First-principles data

| compound | symmetry | case | theory | result |
|---|---|---|---|---|
| SrTa₄O₁₁ | No. 182 | - | r2SCAN | phonon cutoff frequency 908 cm^-1; phonon band center 371 cm^-1; Debye temperature Θ_D based on the mean phonon frequency ⟨ω⟩ 712 K; max. phononic bandgap width 30 cm^-1; vibrational energy at 0 K 69.0 meV atom⁻¹; specific isochoric heat capacity c_v at T = 298 K 0.304 J/(g K) |
| Sc2(TeO3)3 | P63/m | at 600 K | r2SCAN | percentage ratio of third-order to harmonic forces under classical thermal sampling 23; percentage of the inverse lifetime of heat-carrying phonons due to four-phonon collisions 27; percentage contribution of tunneling to thermal conductivity 41 |